Formula  Symmetry  Functional  R at λ = 450 nm [%]  R at λ = 550 nm [%]  R at λ = 633 nm [%]  R at λ = 650 nm [%]
monoclinic Na₃Au₂Sn₄  C2/m, no. 12  r2SCAN meta-GGA  60  56  51  50
tetragonal NiIrIn₂  P4/mmm, no. 123  r2SCAN meta-GGA  44  41  46  47
cubic Mo₄Ni₂C  Fd3̄m, no. 227  r2SCAN meta-GGA  57  60  62  63
trigonal AgTa₂S₄  P3̄m1, no. 164  r²SCAN+rVV10  36  32  29  28